{"formula": "O vacancy in low-density a-InGaZnO₄ (density 5.24 g/cm³)", "case": "number of atoms: 168, sample index: 2", "xc": "HISS + transition-state theory with r2SCAN prefactors", "remark": "a learned potential made the glass; not checked against measurements", "log₁₀(D / cm² s⁻¹) in charge state +2 at 100 °C": -23.4, "log₁₀(D / cm² s⁻¹) in charge state +2 at 200 °C": -18.9, "log₁₀(D / cm² s⁻¹) in charge state +2 at 300 °C": -16.0, "log₁₀(D / cm² s⁻¹) in charge state +2 at 400 °C": -13.9}